| Formula | Space group | Case | Theory | Remark | Result |
|---|---|---|---|---|---|
| fully strained (unrelaxed in-plane) epitaxial Re layer on Ir(110) | - | 2 atomic layers thick | r2SCAN+rVV10 | - | E_vac − EF 4.70 eV; shortest adlayer–Ir(substrate) interatomic distance, first adlayer 2.68 Å; average Bader charge of the first-layer atoms 0.33 e; magnitude of the topmost atomic layer's Hirshfeld magnetic moment per atom (spin only) 0.00 μ_B; d-band center (εd) of the topmost layer relative to EF -0.81 eV |
| hexafluorobutadiene adsorbed on Si(100)-(2×1), with one NH2 and one H on each dimer, and every NH2 on the same side of the row | - | coverage 0.85 per nm², intact | r2SCAN+rVV10 | at best metastable, as a reacted form is lower in r2SCAN+rVV10 | net Bader charge of the adsorbate -0.04 e; vacuum energy level shift on adsorption -0.11 eV |
| rutile-structured TiO2 with Ti-site Ge substitution (1 in 8 f.u.) | - | (001) film at +2% biaxial strain, space group P1, the ideal rutile cell's axes a ≤ b, single domain at 0 K and fixed strain | GGA-PBEsol | the same calculation in r2SCAN+rVV10 missed its lab check; functionals disagree on whether it's polar; the cell is polar, so this may be a frozen ferroelectric's response; undoped rutile TiO2 comes out much too soft | average static permittivity ⟨εs⟩ 326; static k value in the film thickness direction 229; static relative permittivity along the a axis 363; zero-frequency dielectric constant for E ∥ b 386; static dielectric tensor component εcc 229 |
| a free-standing (100) film of 6 cation layers cut from monoclinic (P21/c) Hf0.5Zr0.5O2 | - | Hf and Zr in alternate planes, at -1.5% biaxial strain, bare | r2SCAN+rVV10 | the same calculation in HSE06 missed its lab check; the k-mesh can miss a band edge | E_vac − E_VBM(bulk) averaged over both surfaces 7.78 eV |
| dissociative electron capture by gaseous WF3(NH2) to give WF2(NH2)⁻ and atomic fluorine | - | - | CCSD(T)//ωB97X-D3(BJ) | not checked against measurements | thermochemical reaction threshold ΔE(0 K) 4.39 eV |
| rhombohedral NiF3 (nickel(III) fluoride) | R-3 | - | rev-vdW-DF2 | open d shells are described poorly without a U | V/N 10.8 Å3/atom |
| gas-phase DEA pathway of (CF3)2CO with CF3CO⁻ as the ionic fragment and CF3 as the neutral fragment | - | parent molecule: hexafluoroacetone | PBE0-D3(BJ)//ωB97X-D3(BJ) | not checked against measurements | thermochemical reaction threshold ΔE(0 K) 1.96 eV |
| breakdown of CCHCHCC already adsorbed on Al/Sc-terminated Al3Sc(111) into CHCHC* and C2* | - | - | optB88-vdW//rev-vdW-DF2 | not checked against measurements; the surface itself rearranges | reaction energy relative to isolated adsorbed species, without coadsorbate interactions -0.18 eV |